Simulation summary

2H-WS2 (P63/mmc) substitutionally doped with carbon to 7.7×10²⁰ cm⁻³ (2.08% of the sulfur sites), layered crystal in bulk form, neutral dopant superlattice, r2SCAN+rVV10 cell parameters of the undoped host, SOC excluded | r2SCAN on r2SCAN+rVV10 geometries (remark: not checked against measurements) | shift of the conduction band edge on doping (aligned at the host's cores) 0.073 eV | spectral weight kept by the conduction band edge 91 % | share of the conduction band edge on C 0.4 %
HfS2 (P-3m1) with As on 5.56% of the S sites (1.7×10²¹ cm⁻³), bulk layered crystal, periodic array of neutral dopants, at the undoped r2SCAN+rVV10 lattice, no spin-orbit coupling | r2SCAN on r2SCAN+rVV10 geometries (remark: not checked against measurements; its carriers are neither clearly free nor bound) | shift of the conduction band edge on doping (aligned at the host's cores) 0.053 eV | spectral weight kept by the conduction band edge 99 % | share of the conduction band edge on As 1.3 %